Computed values

rev-vdW-DF2 predicts that the I-transfer step Al(N(CH3)2)2* + CuI* → Al(N(CH3)2)2I* + Cu* on Al/Cu-terminated η2-CuAl(001) (b < c < a axis setting) has a Cu-I bond length in the transition state (breaking bond) of 3.04 Å, a forming Al-I bond distance at the TS of 2.76 Å, a ν‡ (magnitude of the imaginary frequency, fixed slab) of 33 cm^-1, a Bader charge on the adsorbate in the transition state (net) of -0.90 e and a ΔE_ZPE‡ for the forward reaction of -0.01 eV.